{"compound": "wurtzite beryllium telluride", "system": "-0.75% isotropic strain within the (11-20) plane", "method": "vdW-DF3-opt1", "strain energy per atom [meV per atom]": 1.248, "avg. in-plane stress (+ = tension) [GPa]": -1.052}
{"compound": "cubic zirconium mononitride", "system": "shear strain of +2.25% between the [001] and [110] directions", "method": "MACE-MPA-0 (machine-learned potential)", "strain energy per atom [meV per atom]": 1.982, "shearing stress (τ) [GPa]": 2.314}
{"compound": "LiScAlBiO6", "space_group": "R3, no. 146", "system": "under uniaxial strain of -3% in the [1-100] direction", "method": "PBEsol", "strain energy per atom [meV per atom]": 5.862, "axial stress under uniaxial loading (tensile positive) [GPa]": -5.766}
{"compound": "CuAu-ordered InGaP2", "space_group": "P-4m2", "system": "-0.5% uniaxial strain along [001]", "method": "rVV10", "strain energy per atom [meV per atom]": 0.136, "axial stress under uniaxial loading (tensile positive) [GPa]": -0.341}
{"compound": "Sr4Ti3O10", "space_group": "I4/mmm", "system": "-0.5% biaxial strain in the (001) plane", "method": "PET-OMAD-S (machine-learned potential)", "strain energy per atom [meV per atom]": 0.617, "avg. in-plane stress (+ = tension) [GPa]": -1.605}
{"compound": "α-magnesium sesquicarbide", "system": "shear strain of +6.75% between the [001] and [010] directions", "method": "r2SCAN", "strain energy per atom [meV per atom]": 4.892, "shearing stress (τ) [GPa]": 1.863}
{"compound": "ZrGeO4", "space_group": "I41/a", "system": "+1.5% biaxial strain in the (001) plane", "method": "r2SCAN", "strain energy per atom [meV per atom]": 6.826, "avg. in-plane stress (+ = tension) [GPa]": 6.827}
{"compound": "orthorhombic BeSiN2", "space_group": "Pna21", "system": "+1.6% biaxial strain in the (001) plane", "method": "PBEsol", "strain energy per atom [meV per atom]": 7.428, "avg. in-plane stress (+ = tension) [GPa]": 8.645}
{"compound": "SnGe4Se4Te", "space_group": "R3m, no. 160", "system": "+1.5% isotropic strain within the (0001) plane", "method": "LDA", "strain energy per atom [meV per atom]": 3.388, "avg. in-plane stress (+ = tension) [GPa]": 1.536}
{"compound": "barium lanthanum tantalum oxide (Ba2LaTaO6)", "space_group": "R-3, no. 148", "system": "under uniaxial strain of +0.8% in the [1-100] direction", "method": "r2SCAN-L", "remark": "doubtful: a reported test of magnetic order or of stability may not show what is said of it", "strain energy per atom [meV per atom]": -0.565}
{"compound": "YTeBr", "space_group": "Pmmn, no. 59", "system": "+2% isotropic strain within the (001) plane", "method": "LDA", "strain energy per atom [meV per atom]": 6.742, "avg. in-plane stress (+ = tension) [GPa]": 1.756}
{"compound": "ThO2", "space_group": "Fm-3m", "system": "-0.75% uniaxial strain along [111]", "method": "MS0", "strain energy per atom [meV per atom]": 0.587, "axial stress under uniaxial loading (tensile positive) [GPa]": -1.561}
{"compound": "MgIr3", "space_group": "Imm2", "system": "-0.75% biaxial strain in the (001) plane", "method": "PET-OMat-S (machine-learned potential)", "strain energy per atom [meV per atom]": 2.506, "avg. in-plane stress (+ = tension) [GPa]": -3.658}
{"compound": "wurtzite GaP", "space_group": "P63mc", "system": "+1.5% biaxial strain in the (10-10) plane", "method": "r2SCAN", "strain energy per atom [meV per atom]": 5.453, "avg. in-plane stress (+ = tension) [GPa]": 2.813}
{"compound": "1T-hafnium disulphide", "system": "under uniaxial strain of -1.5% in the [11-20] direction", "method": "BEEF-vdW", "strain energy per atom [meV per atom]": 2.262, "axial stress under uniaxial loading (tensile positive) [GPa]": -1.958}
{"compound": "silver bismuth sulfide (AgBi3S6)", "space_group": "P-1, no. 2", "system": "under uniaxial strain of +0.8% in the [010] direction", "method": "PBEsol", "strain energy per atom [meV per atom]": 0.317, "axial stress under uniaxial loading (tensile positive) [GPa]": 0.535}
{"compound": "Li2O", "space_group": "Fm-3m", "system": "+4.5% uniaxial strain along [001], other dimensions held", "method": "BEEF-vdW", "strain energy per atom [meV per atom]": 11.36, "axial stress under uniaxial loading (tensile positive) [GPa]": 9.133}
{"compound": "GeSi2", "space_group": "P3m1, no. 156", "system": "[0001] axis strained by +2.4%, remaining dimensions unchanged", "method": "r2SCAN", "strain energy per atom [meV per atom]": 6.918, "axial stress under uniaxial loading (tensile positive) [GPa]": 4.434}
{"compound": "2H-YCuO2", "space_group": "P63/mmc", "system": "+1.2% shear strain between [11-20] and [1-100]", "method": "TM", "strain energy per atom [meV per atom]": 0.421, "shearing stress (τ) [GPa]": 0.710}
{"compound": "Sr2AsCl", "space_group": "R-3m", "system": "+3% biaxial strain in the (0001) plane", "method": "PBEsol+D3", "strain energy per atom [meV per atom]": 9.305, "avg. in-plane stress (+ = tension) [GPa]": 1.585}
{"compound": "Cu3VS3Se", "space_group": "R3m, no. 160", "system": "under uniaxial strain of -0.75% in the [11-20] direction", "method": "PET-OMat-S (machine-learned potential)", "strain energy per atom [meV per atom]": 0.211, "axial stress under uniaxial loading (tensile positive) [GPa]": -0.434}
{"compound": "strontium bismuth oxide (Sr2Bi2O7)", "space_group": "Imma, no. 74", "system": "under uniaxial strain of -0.8% in the [001] direction", "method": "PBEsol", "strain energy per atom [meV per atom]": 0.469, "axial stress under uniaxial loading (tensile positive) [GPa]": -1.249}
{"compound": "Ag2CdSiS4", "space_group": "Pmn21", "system": "+1.6% biaxial strain in the (010) plane, other dimensions held", "method": "PBEsol+D3", "strain energy per atom [meV per atom]": 5.134, "avg. in-plane stress (+ = tension) [GPa]": 2.346}
{"compound": "intermetallic Mg5Y", "space_group": "Cmmm, no. 65", "system": "shear strain of +2.4% between the [001] and [100] directions", "method": "MEAM (force field)", "strain energy per atom [meV per atom]": 1.079, "shearing stress (τ) [GPa]": 0.597}